Computed values

Pb2OTe (R-3m, no. 166); DFT (PBEsol) (remark: doubtful); average DOS within approximately ±0.2 eV of the Fermi level 0.031 states/eV per atom